We ran PBEsol on NiCoRu (space group C2/m, No. 12) and found that its longitudinal speed of sound in a polycrystal is 6.481 km/s, its transverse speed of sound in a polycrystal is 3.643 km/s and its elastic Debye temperature is 536.7 K.
We ran vdW-DF-C09 on NbSe2 (space group P63/mmc) and found that its density of states within about 0.4 eV of the Fermi level is 0.628 states/eV per atom.
When a neutral missing Ga atom in ordered In0.5Ga0.25Al0.25N (space group P-42m, No. 111) (32-atom cell, μi = μi(pure element)) is calculated with SOGGA, the defect formation energy is 7.55 eV.
When an O$_{\mathrm{N}}$ center in TaNaN$_{2}$ (space group I-42d, No. 122) (1 in 16) is calculated with r2SCAN, the lattice constant a is 5.270 Å, the lattice constant c is 8.984 Å, the mean distance from the doped site to its 2 nearest neighbours is 1.980 Å and the change in volume per atom is -0.024 %.